Formula & Space group & Functional & Compression modulus [GPa] \\
\hline
Mn$_{16}$PbGe & C2/m, #12 & PET-OMat-S (machine-learned potential) & 175 \\
CdZn3Te4 & P-4m2 & Stillinger-Weber (force field) & 49 \\